Ru in P63/mmc, jump of one solute V atom into a neighboring Ru vacancy, 2.7 Å jump with fractional vector 1, 1, 0 by LAK + a wind-force scattering model (remark: the same calculation in r2SCAN missed its lab check; its sign is often wrong in transition metals) → electromigration wind-force coefficient K, Z*_wind × ρ, with j parallel to the jump vector (negative = force in the direction of electron flow) 140 μΩ·cm
aqueous cleavage of the Ge-Ge bond of GeH2(GeH3)-GeH3 (a cluster model of germanium) by water (helped by ethylenediamine), 3 extra explicit H2O, [etchant] = 1 M, direct route, no adduct by ωB97M-V/C-PCM//B3LYP-D4 (remark: this method missed its lab check) → Gibbs free energy of association of the separated reactants into the reactant complex at 25 °C 39.1 kJ/mol, free energy at 25 °C of the bond-cleaved intermediate with a new group on the centre, relative to the isolated reactants 110.1 kJ/mol, relative Gibbs energy of TS2 (hydrogen transfer, 25 °C, separated reactants as zero) 131.7 kJ/mol, Gibbs free energy change from the separated reactants to the product complex at 25 °C 49.7 kJ/mol
In-Ga-Zn oxide (amorphous, 1:1:2 metal atomic ratio), Zn atom (with a share of the trapped electrons; neighbours O at 1.95, 2.03 and 2.03 Å; nearest metal Zn at 2.40 Å; 1.72 Å from the defect) at an O vacancy (charge 0; the missing O was bonded to 1 In, 1 Ga and 2 Zn; nearest metals Zn at 1.6 Å, Zn at 1.7 Å, In at 2.1 Å, Ga at 2.9 Å and Ga at 3.7 Å) by LAK ΔSCF on r2SCAN geometries (remark: not checked against measurements; a learned potential made the glass; includes a lasting rearrangement of the glass) → Zn 2p core-level shift (CLS) from the mean Zn binding energy in the pristine film -0.44 eV
anatase TiO₂(001) with 4.7 terminal OH groups per nm², hydroxylated, etch step *Ti + *OH + HF(g) + NH3(g) → *Ti-F + H2O(g) + NH3(g) (HF turning OH into H2O, with NH3 as the proton's relay), 1.28 nm^2 surface supercell by RPBE//r2SCAN+rVV10 (remark: not checked against measurements; a barrierless path may exist; a higher saddle may lie on the way; the product is barely a minimum; the saddle covers only a later part of the step; the saddle covers only part of the step) → activation energy of the reverse reaction, measured from the adsorbed products 0.08 eV
In2O3 (Ia-3) with H on 2.08% of the O sites (9.5×10²⁰ cm⁻³), periodic array of neutral dopants, at the undoped r2SCAN lattice, no spin-orbit coupling by TASK on r2SCAN geometries (remark: not checked against measurements) → doped-to-undoped band velocity ratio at the Fermi surface, corrected for supercell band folding 0.89, Bloch character of the unfolded band at the Fermi energy 91 %, H band character at EF 0.8 %, projected weight of the undoped band on the atom to be replaced, at the Fermi surface 0.9 %
SiH₂Br* → SiHBr* + H* on the Si-terminated NbSi₂(10-12) surface by rev-vdW-DF2 (remark: further bonds break past the saddle) → TS Si···H distance (bond cleavage) 1.99 angstrom, magnitude of the imaginary frequency at the transition state in the rigid-slab approximation 425 1/cm, Q_ads^TS (Bader, net) -0.69 e, zero-point energy correction to the forward activation energy -0.06 eV
Lu-substituted wurtzite AlN (33.3% cation-site substitution), (0001) epitaxial film, +2% biaxial strain, alloy modeled by one Al₃₂Lu₁₆N₄₈ SQS by r2SCAN+rVV10 → Bader charge of Al (average) 2.48 e, Bader charge of Lu (average) 1.93 e, Bader charge of N (average) -2.30 e
SiH2(NHtBu)2 adsorbed on bare cubic TaN(100), distorted, coverage 0.65 × 10¹⁴ cm⁻², molecular state by r2SCAN+rVV10 (remark: the thin slab distorts; the surface is metastable, as it has a lower form) → total Bader charge summed over the adsorbate atoms, net of nuclear charge 0.18 e, change in surface work function due to the adsorbate -0.89 eV
HfN in Fm-3m, vacancy-mediated Mn diffusion, on the Hf sublattice, in a pair with one Hf vacancy by PBEsol on r2SCAN geometries (remark: not checked against measurements) → binding energy of the solute–vacancy pair (positive values mean binding) 0.01 eV
free pair of neutral iron and gallium atoms, most stable electronic state found by scalar-relativistic r2SCAN → highest occupied molecular orbital energy at a separation of 1.2 Å -3.98 eV, highest occupied molecular orbital energy at a separation of 1.3 Å -4.07 eV, highest occupied molecular orbital energy at a separation of 1.4 Å -4.17 eV, highest occupied molecular orbital energy at a separation of 1.5 Å -3.97 eV, highest occupied molecular orbital energy at a separation of 1.6 Å -3.67 eV, highest occupied molecular orbital energy at a separation of 1.8 Å -3.35 eV
(110) facet of ZnF₂, ligand transfer F* + SiHCl(CH3)2 → Cl* + SiHF(CH3)2, which hands Cl to a top Zn atom (originally bonded to 5 F), 1.65 nm^2 surface supercell by transition-state theory on rev-vdW-DF2//r2SCAN+rVV10 (remark: r2SCAN+rVV10 missed its lab check on barriers) → log10 of the rate per empty site in s⁻¹ for gas-phase reactant at 1 Torr crossing the barrier at 150 °C 0.5, log10 of the rate per empty site in s⁻¹ for gas-phase reactant at 1 Torr crossing the barrier at 250 °C 0.5, log10 of the rate per empty site in s⁻¹ for gas-phase reactant at 1 Torr crossing the barrier at 350 °C 0.5, common logarithm of the elementary-step rate constant in s⁻¹ at 150 °C, referenced to the adsorbed state 2.1, common logarithm of the elementary-step rate constant in s⁻¹ at 250 °C, referenced to the adsorbed state 4.1, common logarithm of the elementary-step rate constant in s⁻¹ at 350 °C, referenced to the adsorbed state 5.5
gaseous InMe(PH3), name: methyl(phosphine)indium by r2SCAN-D4//ωB97X-D3(BJ) (remark: not checked against measurements; more diffuse functions might bind the anion more) → AEA 0.27 eV, vertical electron detachment energy of the anion 0.29 eV
aqueous Ta-O scission with the HF/H₃O⁺ pair as the etchant (TaO(OH)₂-OTaO(OH)₂ cluster for Ta₂O₅), etchant conc. 1 M, its parts pre-associated, 3 added explicit waters, alternate to the lowest path located, metal takes up the entering group first by LC-ωPBE-D3(BJ)/SMD//B3LYP-D4 (remark: this method missed its lab check; the metal has fewer neighbors than in many solids, so may react far more easily than its film; the metal may hold too few waters; ωB97M-V's barriers on metals are below measured ones; forms with a further bridge, which can be much lower, were left out) → overall free-energy barrier ΔG‡ (25 °C, largest climb from the reactants or any earlier minimum) 75.9 kJ/mol
bare Mo(110), reaction Ru(tmm)(CO)3 → Ru(tmm)(CO)2* + CO* (Ru(tmm)(CO)3 = tricarbonyl(trimethylenemethane)ruthenium) at a full inhibitor layer of acetylacetone (enol) (bound by Hacac → C5H7O2* + ½ H2; 3.3 per nm²), less one molecule per cell,, 1.54 nm² cell, gas at 10 Pa by transition-state theory on optB88-vdW//r2SCAN+rVV10 (remark: not checked against measurements; from a constrained structure, not a true saddle; the top may be a constrained point on the way into the layer; with estimated vibrations) → Arrhenius activation energy at 250 °C, relative to the adsorbed state 1.01 eV, log10 of the rate constant from the adsorbed state in s⁻¹ at 250 °C 3.7, log10 kr (reverse reaction, kr in s⁻¹) at 250 °C 1.8, log10 of the forward turnover frequency in s⁻¹ at 250 °C, neglecting the reverse reaction -3.5
hydroxyl-covered monoclinic HfO₂(-111) with OH densities of 2.3 nm⁻² (terminal) and 2.3 nm⁻² (bridging), N atom (bonded to N and C; accepting an H bond from O) of intact adsorbed benzotriazole, adsorbed at an areal density of 0.76/nm² by r2SCAN on r2SCAN+rVV10 geometries → atoms-in-molecules (AIM) charge on N in the ground state -0.60 e, Bader charge on N in the core-hole state, including the charge of the hole -0.74 e, adsorbate's uptake of Bader electrons in response to core ionisation (overstates the charge transfer) 0.15
an O vacancy holding one H in amorphous In-Ga-Zn oxide (In:Ga:Zn = 1:2:1), mean over 3 sites with 1 In + 2 Ga + 1 Zn around the site by HSE06 hybrid DFT (remark: a learned potential made the glass; not checked against measurements; in r2SCAN it would probably ionise first at some sites) → lowest single-hop barrier from metal-bound H to hydroxyl, charge state +1 1.34 eV